rock-salt SrS was studied in r²SCAN+rVV10 for the defects, against the other code's G0W0 band edges, where its p-type pinning level above the G0W0 valence band edge equals 0.28 eV and its n-type doping limit below the G0W0 CBM equals -1.33 eV.